Computed values

HSE06+BSE run on Ba2LuPO6 (Fm-3m, #225) finished: n_BSE(589 nm) = 2.110
SevenNet-0 (machine-learned potential) run on LaYV2O8 (I-4, #82), -3% biaxial strain in the (100) plane finished: atomic volume = 12.6 Å3/atom
r²SCAN run on Pt3Ag (I4/mmm, #139) finished: c-axis resistivity–mean free path product = 9.145 10⁻¹⁶ Ω m²
r²SCAN run on BaPd2Al3 (P6/mmm, #191) finished: formation energy from the elements = -0.62 eV atom⁻¹
HISS run on Ni2Ag3 (R-3m, #166) finished: DOS within ~0.2 eV of E_F = 0.244 states/eV per atom, spin polarisation of the electronic states near the Fermi level = -12.37 %
GGA-PBEsol run on NaFeO3 (R-3, #148) finished: atomic volume = 10.9 Å3/atom
PET-OMat-S (machine-learned potential) run on TaCrSiC3 (P3m1, #156) finished: atomic volume = 11.8 Å3/atom
MS-PBEl run on Y3PdAl3Si2 (P-62m) finished: formation energy from the elements = -0.83 eV atom⁻¹
r²SCAN run on Rb2PdS2 (Immm, #71) (remark: doubtful) finished: m_h* (harmonic average over directions) = 1.643 m_0
r²SCAN run on Li3MoO3F3 (R3, #146), -1% biaxial strain in the (0001) plane finished: frequency of the lowest Γ-point optical mode (negative values denote imaginary frequencies) = 165.8 1/cm, average high-frequency dielectric constant = 2.869, n_∞ (orientational average) = 1.694, extraordinary minus ordinary refractive index = -0.137
GGA-PBEsol run on Ti4GeC2S (P-6m2) finished: DOS within ~0.2 eV of E_F = 0.372 states/eV per atom, polycrystalline shear modulus in the Voigt-Reuss-Hill approximation = 129.8 GPa, isotropic Young's modulus in the Voigt–Reuss–Hill (VRH) scheme = 313.2 GPa, stiffness matrix element C11 = 329.3 GPa, stiffness matrix element C12 = 92.46 GPa, stiffness matrix element C13 = 104.6 GPa
r²SCAN run on In2Ga3As2Sb3 (R3m), +0.5% biaxial strain in the (10-10) plane (remark: without LO-TO splitting) finished: highest phonon wavenumber at q = 0 (without LO–TO splitting) = 248 1/cm
r²SCAN+D3(BJ) run on CO2 (C2), -3% biaxial strain in the (001) plane, other dimensions held finished: average high-frequency dielectric constant = 2.720, n_∞ (orientational average) = 1.649; vs expt.: unstrained CO2 (solid, Pa-3): refractive index 1.41 (at 589 nm)
r²SCAN run on Ba2Rh2Zn (R-3m, #166) finished: mass per unit volume = 5.470 g/cm^3, average nearest-neighbor distance = 2.663 angstrom, a-axis length = 4.508 angstrom, lattice constant c = 28.24 angstrom, mean Zn-site bond distance (CN = 6) = 2.610 angstrom
WC run on PbMgCd2Zn2Se6 (Cm) (remark: doubtful: this method may have relaxed the cell to another structure than the given one) finished: atomic volume = 25.6 Å3/atom
PET-OMAD-S (machine-learned potential) run on Ca2SnTe3 (Immm, #71) finished: polycrystalline shear modulus in the Voigt-Reuss-Hill approximation = 24.59 GPa, isotropic Young's modulus in the Voigt–Reuss–Hill (VRH) scheme = 61.00 GPa, polycrystalline Poisson's ratio ν (Hill average) = 0.240, polycrystalline longitudinal elastic wave velocity v_l = 3.743 km/s, transverse sound velocity v_t of the polycrystalline aggregate = 2.189 km/s, θ_D from elastic constants = 229.2 K
optB86b-vdW run on Pd2HgCu3 (P4/mmm, #123) finished: formation energy from the elements = -0.05 eV atom⁻¹
r²SCAN+D4 run on ordered Cd0.125Hg0.5Zn0.375Te (P3m1, #156) finished: formation energy from the elements = -0.33 eV atom⁻¹
r²SCAN-L run on Sc2Si3 (Imm2, #44) finished: atomic volume = 18.1 Å3/atom
r²SCAN run on Cu6SnWSe8 (F-43m) finished: m_h* (harmonic average over directions) = 0.262 m_0
optPBE-vdW run on Nb3Pd (Pm-3n, #223) (remark: without LO-TO splitting) finished: highest phonon wavenumber at q = 0 (without LO–TO splitting) = 236 1/cm
GW (G₀W₀@PBE) run on SrPbS2 (R-3m, #166) finished: calculated lowest direct band-gap energy E_dir = 2.494 eV
GGA-PBEsol run on Ba2Ta2O7 (Imma) finished: atomic volume = 14.6 Å3/atom
MS-PBEl run on MgTiSe3 (R-3, #148) finished: formation energy from the elements = -1.11 eV atom⁻¹
HSE run on LaSc5O9 (Cm, #8) finished: atomic volume = 12.0 Å3/atom
GGA-PBEsol run on CaAg2Cu4 (I4/mmm, #139) (remark: without LO-TO splitting) finished: highest phonon wavenumber at q = 0 (without LO–TO splitting) = 264 1/cm
SG4 run on Zr2Ag2GaAl (P-6m2) finished: DOS within ~0.2 eV of E_F = 0.775 states/eV per atom
HSE run on BaLaMg2 (P4/mmm) finished: stiffness matrix element C13 = 19.78 GPa, stiffness matrix element C33 = 29.68 GPa, stiffness matrix element C44 = 26.11 GPa, polycrystalline Poisson's ratio ν (Hill average) = 0.244, polycrystalline longitudinal elastic wave velocity v_l = 3.421 km/s, transverse sound velocity v_t of the polycrystalline aggregate = 1.990 km/s
HISS run on ordered AlSnSe1.5S0.5 (Fmm2, #42), -3% uniaxial strain along [010] finished: DOS within ~0.2 eV of E_F = 0.204 states/eV per atom, strain energy E_s = 2.170 meV/atom, uniaxial normal stress (compression negative) = -1.116 GPa
r²SCAN run on VCo2Zn (P4/mmm, #123) finished: atomic volume = 11.5 Å3/atom
GGA-PBEsol run on BaIn2 (Imma, #74) finished: atomic volume = 31.2 Å3/atom
r²SCAN run on Ca6ZrSe2S6 (Fm-3m, #225) finished: formation energy from the elements = -2.30 eV atom⁻¹